compound & case & functional & remark & result \\
\hline
Ge(001)-2x1:H & reaction Si (second layer) + Ge (top layer) → Si (top layer) + Ge (second layer) (direct exchange between the top two layers; the two bonded atoms swap places directly, with no adatom or vacancy to help), A = 2.56 nm² per surface cell & transition-state theory on HSE06-D3(BJ)//r2SCAN+rVV10 & not checked against measurements & log₁₀ of the first-order rate constant for barrier crossing at 300 °C, in s⁻¹ -13.6; log₁₀ of the first-order rate constant for barrier crossing at 400 °C, in s⁻¹ -9.4; log₁₀ of the first-order rate constant for barrier crossing at 500 °C, in s⁻¹ -6.3 \\
Si(111) whose top-layer Si atoms each carry one H & etch step (*Si)SiBr3 → *SiBr + SiBr2(g) (SiBr2 leaving), surface area of 1.15 nm² per cell & transition-state theory on ωB97M-V//r2SCAN+rVV10 with a CCSD(T) cluster correction & r2SCAN+rVV10 missed its lab check on barriers & log10 of the barrier-crossing rate constant in s⁻¹ at 25 °C -18.3; log10 of the barrier-crossing rate constant in s⁻¹ at 250 °C -4.8; log10 of the barrier-crossing rate constant in s⁻¹ at 600 °C 2.3 \\